Calculated properties

At the DFT (r2SCAN) level, FeHfSi₂Zr in #12 shows a log-log slope of magnetic moment versus volume of 3.62 and a bulk modulus (K) of 148 GPa. At the r²SCAN+rVV10 level, SrAg2CuCl6 in P1 shows a dNN(Cu–Cl) of 2.31 Å, a dNN(Ag–Cl) of 2.57 Å and a dNN(Sr–Cl) of 2.82 Å. At the DFT (r2SCAN) level, Al₂MnPd in #123 shows an average volume per atom of 14.2 Å3/atom. At the DFT (r2SCAN) level, AgO₈S₂Y in #148 shows a dNN(S–O) of 1.45 Å, a dNN(Y–O) of 2.26 Å and a dNN(Ag–O) of 2.88 Å.